r2SCAN+rVV10 gives monoclinic C12H11CdN9O3 [C2] a 4d-projected electron count per Cd site in the occupied bands of 9.9, a Cd 4d-band center vs. VBM (occupied states) of -6.23 eV, a 2p-projected electron count per C site in the occupied bands of 2.5, a C 2p-band center vs. VBM (occupied states) of -4.94 eV, a 2p-projected electron count per O site in the occupied bands of 4.8 and an O 2p-band center vs. VBM (occupied states) of -4.45 eV. r²SCAN gives orthorhombic CuAu8Sn2 [Immm] a 3d-projected electron count per Cu site in the occupied bands of 9.8, an occupied Cu 3d band centre relative to EF of -2.42 eV, a 5d-projected electron count per Au site in the occupied bands of 9.7, an occupied Au 5d band centre relative to EF of -4.54 eV, a 5s-projected electron count per Sn site in the occupied bands of 1.7 and an occupied Sn 5s band centre relative to EF of -7.16 eV.